1. NbNiIrPt in Pmmm: PET-OMat-S (machine-learned potential) bulk modulus 251 GPa
2. AgYScAl in F-43m: DFT-PBEsol bulk modulus 78 GPa
3. MgZn₃S₃Te in Amm2: DFT-PBEsol bulk modulus 64 GPa
4. TiNb₃W₂Al₂ in I4mm: DFT-PBEsol bulk modulus 182 GPa
5. Be₂CdSSe₂ in Cmc2₁: PBE0 bulk modulus 73 GPa
6. BaCaIr₂Ge₆ in Amm2: DFT-PBEsol bulk modulus 96 GPa
7. Ta₂CuAs₄ in P-4m2: MACE-MPA-0 (machine-learned potential) bulk modulus 139 GPa
8. Ag₂Pd₃Zn in P4/mmm: DFT-HSE06 bulk modulus 127 GPa